DFT results

2D heterostructure ZrSSe/PtTe2; r2SCAN+rVV10 with HSE06 band edges (remark: unreliable, as it has next to no gap); conduction-band offset (ZrSSe minus PtTe2): -0.673 eV
2D heterostructure ScOBr/ZrNI; r2SCAN+rVV10 with HSE06 band edges; conduction-band offset (ScOBr minus ZrNI): 0.925 eV
2D heterostructure PbI2/WSe2; r2SCAN+rVV10 with HSE06 band edges; conduction-band offset (PbI2 minus WSe2): -0.740 eV
2D heterostructure SrFI/PdS2; r2SCAN+rVV10 with HSE06 band edges; conduction-band offset (SrFI minus PdS2): 2.18 eV
2D heterostructure CaFI/WTeS; r2SCAN+rVV10 with HSE06 band edges; conduction-band offset (CaFI minus WTeS): 2.58 eV
PtSSe on GeI2; r2SCAN+rVV10 with HSE06 band edges; conduction-band offset (PtSSe minus GeI2): -0.270 eV
2D heterostructure InSe/MoSe2; r2SCAN+rVV10 with HSE06 band edges; conduction-band offset (InSe minus MoSe2): -0.226 eV
2D heterostructure SiH/SbI3; r2SCAN+rVV10 with HSE06 band edges; conduction-band offset (SiH minus SbI3): 1.38 eV